HSE06 on r2SCAN+rVV10 geometries gives a free-standing ZrO2 slab (parent phase: monoclinic P21/c, orientation: (101), cation layers: 8) (unpassivated) (remark: not checked against measurements) a surface energy (mean of both faces) of 1.6 J m-2, a relative energy ΔE referenced to monoclinic P21/c bulk of 510.0 meV per cation and an absolute value of the vacuum-level discontinuity across the film of 0.01 eV.